With PET-MAD-S 1.6+D3(BJ) (machine-learned potential), we obtain for As5In8P3 (R3m) an isotropic shear modulus μ (Hill approximation) of 25.79 GPa, an aggregate Young's modulus Y (VRH) of 67.83 GPa, an elastic constant C11 of 101.5 GPa, an elastic constant C12 of 44.10 GPa, an elastic constant C13 of 37.07 GPa and an elastic constant C33 of 111.1 GPa. Calculations on Y2SSe2 (P-6m2) with MACE-MPA-0 (machine-learned potential) yield an isotropic shear modulus μ (Hill approximation) of 15.49 GPa, an aggregate Young's modulus Y (VRH) of 41.92 GPa, an elastic constant C11 of 88.47 GPa, an elastic constant C12 of 67.06 GPa, an elastic constant C13 of -1.47 GPa and an elastic constant C33 of 124.1 GPa. With MACE-MPA-0 (machine-learned potential), we obtain for PSnTe3 (P21/c) an isotropic shear modulus μ (Hill approximation) of 8.78 GPa, an aggregate Young's modulus Y (VRH) of 22.99 GPa, a Hill-averaged Poisson ratio of 0.309, an isotropic aggregate V_P of 2.425 km/s, a transverse elastic wave velocity in the polycrystal of 1.275 km/s and an elastic-constant Debye temperature T_D of 132.7 K. Calculations on Al3NP2 (P3m1) with MACE-MPA-0 (machine-learned potential) yield an isotropic shear modulus μ (Hill approximation) of 39.26 GPa, an aggregate Young's modulus Y (VRH) of 104.2 GPa, an elastic constant C11 of 147.7 GPa, an elastic constant C12 of 68.20 GPa, an elastic constant C13 of 67.42 GPa and an elastic constant C33 of 208.1 GPa.